We ran r²SCAN+SOC on tetragonal InSn₃Se₄ (P4/mmm, #123) (remark: doubtful: it includes the strain energy of another functional's geometry) and found that its ΔEf is -0.42 eV atom⁻¹. When monoclinic ZrTi₂Pt₂NiGe₃ (Cm, #8) is calculated with DFT (PBEsol), the ΔEf is -0.86 eV atom⁻¹. When monoclinic VMoS₂TeSe (Pm, #6) is calculated with r²SCAN+D3(BJ) (remark: doubtful: it includes the strain energy of another functional's geometry), the ΔEf is -0.80 eV atom⁻¹. We ran DFT (r2SCAN) on tetragonal ordered AlAs₀.₅Sb₀.₅ (I4̄2d, #122) and found that its ΔEf is -0.43 eV atom⁻¹. We ran optB88-vdW on trigonal PbBi₂O₆ (P3̄1m, #162) and found that its ΔEf is -0.99 eV atom⁻¹. We ran SevenNet-0 (machine-learned potential) on hexagonal Sc₃Zr (P6₃/mmc, #194) and found that its ΔEf is -0.02 eV atom⁻¹. We ran DFT (r2SCAN) on monoclinic Ni₅Ge (C2/m, #12) and found that its ΔEf is -0.12 eV atom⁻¹. We ran BEEF-vdW on LaY5Al4 (P4/mmm) (remark: doubtful: it includes the strain energy of another functional's geometry) and found that its ΔEf is -0.34 eV atom⁻¹.